Calculated properties

gaseous Ru(EtCp)Me(CO)2⁻, doublet, anion of: dicarbonyl(ethylcyclopentadienyl)(methyl)ruthenium
functional: ωB97X-D3(BJ)
shortest central atom–ligand distance d(Ru–C): 1.808 Å
longest center-to-ligand Ru–C distance: 2.383 Å
smallest angle subtended at ruthenium by two bonded carbon atoms: 85 °
largest carbon–ruthenium–carbon bond angle: 93 °
smallest C-Ru-EtCp angle: 121 degrees
largest C-Ru-EtCp angle: 132 degrees